Calculated properties

Compound, Symmetry, Functional, Result
AlInNa2F6, #146, DFT-r2SCAN, DOS effective mass md* of the conduction band 0.91 mₑ; effective density of states at the conduction band edge at room temperature 2.2e+19 per cm³; energy separation to the next conduction band 2.15 eV; hole mass 5.8 mₑ; hole DOS mass mdh 18 mₑ; Nv at room temperature 2e+21 per cm³
Al5PtIrSr, #44, DFT-r2SCAN, L* 78; CIELAB a* 7; CIELAB b* 5; C* 9
C22H28MnN4O6, #2, r²SCAN+rVV10, average electron effective mass 2.80 mₑ
NbAgCs2O4, #82, DFT-r2SCAN, average electron effective mass 0.65 mₑ
SrFrAs, #129, r²SCAN+rVV10, average electron effective mass 0.21 mₑ
SrIn2Sn3, C2/c, DFT-r2SCAN, strontium 4d density of states at the Fermi energy per eV per strontium atom 0.34; indium 5s density of states at the Fermi energy per eV per indium atom 0.097; indium 5p density of states at the Fermi energy per eV per indium atom 0.30; tin 5s density of states at the Fermi energy per eV per tin atom 0.079; tin 5p density of states at the Fermi energy per eV per tin atom 0.46
TaTiSe4, #12, r²SCAN+rVV10, dip position in the reflection spectrum 460 nm; minimum reflectance of the dip 22 %
TiU2, #191, DFT-r2SCAN, shortest U–U bond length 2.74 angstrom; shortest Ti–Ti bond length 2.78 angstrom
WO2, #225, r²SCAN+U, average electron effective mass 1.10 mₑ
C14H14AgClN4O6, #15, r²SCAN+rVV10, elastic modulus c46 5.6 GPa
Be2SrRb2H8, #166, r²SCAN+rVV10, volume per atom 13 Å³/atom
ErHoCBr2, #156, r²SCAN+rVV10, mh* (ab plane) 1.2 mₑ; hole mass parallel to the c-axis 21 mₑ
Mg3Ir2PtIn3, P-62m, DFT-r2SCAN, E_form -0.4 eV per atom
ErI2Br, #12, r²SCAN+rVV10, average electron effective mass 1.10 mₑ
NaMnMoF6, P-31c, r²SCAN+U, saturation magnetization 0.75 T
GaYK2Br6, #146, r²SCAN+rVV10, electric field gradient Vzz at Y 0.53 ×10²¹ V/m²; electric field gradient asymmetry η at the yttrium nucleus 0.00; electric field gradient Vzz at Ga 0.62 ×10²¹ V/m²; electric field gradient asymmetry η at the gallium nucleus 0.00; absolute value of the nuclear quadrupole coupling constant of gallium 2.54 MHz; maximum gallium nuclear quadrupole resonance (NQR) frequency 1.27 MHz